Computed values

| formula | system | theory | remark | result |
|---|---|---|---|---|
| M-phase (P21/c) ZrO2 (111) film with 6 layers of metal ions and vacuum on both sides | bare, doped with 1 Al for Zr and 1 interstitial H per 49 Å² cell, dopants in the middle layers | r²SCAN on r²SCAN+rVV10 geometries | not checked against measurements | Al doping energy ΔE with uptake of corundum Al2O3 and H2O and release of m-ZrO2 1.003 eV per Al; size of the change in the vacuum-level discontinuity caused by doping 0.17 eV |
| a free-standing (101) film of 6 cation layers cut from tetragonal (P42/nmc) HfO2 | indexed on a 3.6 × 3.6 × 5.2 Å cell, with 2 H2O taken up on each face, doped with 2 Al for Hf and 1 O vacancy per 45 Å² cell, dopants in the second cation layer at the face with the lower vacuum level before doping | PBEsol on r²SCAN+rVV10 geometries | not checked against measurements; includes the doped film's leaving its phase | Al incorporation energy with corundum as the source and monoclinic HfO2 as the sink 0.495 eV per Al |